Computed values

Crystal  Symmetry  Functional  Remark  Magnetization M [μ_B/atom]
Ti5HgB8  P-6m2, #187  r2SCAN  -  0.00
MgZr8Al2Pb3SnN4  Pmn21, #31  r2SCAN  -  0.00
CaCeAlSiO6  R3, #146  r2SCAN+U  the magnetic order is undecided  0.10
CaLaCu4  Imm2  r2SCAN  -  0.00